Calculated properties

ZrScN2 [R-3m], (11-20) surface plane, 6.4 Å slab by r²SCAN => surface energy 3.00 J/m²